We ran DFT-PBEsol on a neutral Pd-on-Mo antisite in MoPd4 (space group R-3m) (35-atom cell) and found that its D(E) averaged from about 0.4 eV below to about 0.4 eV above EF is 1.137 states/eV per atom. We ran DFT (LDA) on tetragonal CdCsBrCl2 (space group #123) and found that its direction-averaged hole mass mh (harmonic mean) is 0.517 m_e. We ran r²SCAN+D3(BJ) on Cl-site Te (4-fold site) in tetragonal potassium magnesium chloride (KMgCl3) (space group #127) (1 of 24 replaced) and found that its net spin magnetic moment per cell is 1 μ_B and its largest single-site spin moment (m_max) is 0.522 μ_B. When a tetragonal Al3Ga2As3Sb2(100) slab (space group #119) (thickness t = 6.2 Å) is calculated with hybrid DFT (HSE06), the VBM depth below vacuum is 5.2 eV. When hexagonal Si3C (space group #187) is calculated with PET-OMat-S (machine-learned potential), the volume is 15 Å3/atom. When a 2D slab of tetragonal vanadium sulfide (V2S) (space group #129) (number of layers: 3) is calculated with r²SCAN+D3(BJ), the D(E) averaged from about 0.2 eV below to about 0.2 eV above EF is 0.685 states/eV per atom. We ran DFT-PBEsol on monoclinic potassium silver gold sulfide (K2AgAuS2) (space group #12) and found that its calculated E_gap is 1.9 eV. We ran hybrid DFT (HSE06) on Mg substituting for Mn in LaMnAl3 (space group R-3m) (1 in 7) and found that its substitution energy is 1.6 eV. We ran DFT (r2SCAN) on GaAlBP3 (space group Cm) and found that its lattice parameter a is 12.12 angstrom, its unit cell dimension b is 3.608 angstrom and its unit-cell edge length c is 10.47 angstrom. When Ge-site Pb in half-Heusler PtTiGe (space group #216) (1 of 8 replaced) is calculated with hybrid DFT (HSE06), the calculated maximum gap around the Fermi energy is 1.504 eV and the calculated ε(lowest unoccupied) − ε(highest occupied) is 1.504 eV. When hexagonal strontium copper arsenide (SrCuAs) (space group #194) is calculated with PET-MAD-S 1.6 (machine-learned potential), the volume is 22 Å3/atom. We ran MACE-MPA-0 (machine-learned potential) on rhombohedral intermetallic Pd6Ga6Al2Cd (space group #148) and found that its volume is 17 Å3/atom.